GGA-PBEsol predicts that monoclinic Ba8Zn4N4SbAs2P (Cm) has a mixing enthalpy with respect to Pm Ba4Zn2N2AsP and Pm Ba4Zn2N2SbAs of 0.006 meV per atom.